Q: What does evGW@r2SCAN give for chalcostibite copper antimony disulfide?
A: The strong-absorption edge at α = 10 × 10⁴ cm⁻¹ is 2.025 eV, the reflectivity R(λ = 589 nm) is 42.06 %, the real part of the complex refractive index at 589 nm is 4.594, the extinction coefficient κ (λ = 589 nm) is 0.648, the real part of the complex refractive index at 193 nm is 1.976 and the extinction coefficient κ (λ = 193 nm) is 2.085.

Task: estimate the GGA-PBEsol result for tetragonal ZnV2O4 (+3% equibiaxial strain in (100), other strain components zero).
Answer: net magnetic moment μ 0.00 μB/atom

Task: estimate the SCAN result for TeAsI (P3m1) (remark: doubtful: it includes the strain energy of another functional's geometry).
Answer: formation enthalpy -0.20 eV/atom

Q: What does GGA-PBEsol give for FeCo9Pd2 (P3m1) (lattice fixed to that of FeCo9Ni2)?
A: The average nearest-neighbour interatomic distance is 2.390 Å and the average Pd-site bond length (12 nearest neighbors) is 2.520 Å.

Q: What does r²SCAN give for SrAg6Si2 (P4/mmm)?
A: The D_calc is 7.699 g/cm^3, the average nearest-neighbour interatomic distance is 2.687 Å, the unit-cell edge length a is 4.411 Å, the cell parameter along the c axis is 8.769 Å and the average Sr-site bond length (16 nearest neighbors) is 3.352 Å.

Q: What does rVV10 give for CdGeTe (P3m1)?
A: The lowest Γ-point phonon frequency excluding acoustic modes (imaginary reported as negative) is 71.81 cm^-1.

Task: estimate the r²SCAN result for ZrMoCN (P3m1).
Answer: formation enthalpy -0.50 eV/atom

Task: estimate the HSE06 result for CsFeI3 (P6_3/mmc) (antiferromagnetic order between adjacent (0001) planes).
Answer: unit-cell edge length a 8.300 Å, cell parameter along the c axis 6.903 Å, D_calc 4.593 g/cm^3 and average nearest-neighbour interatomic distance 3.119 Å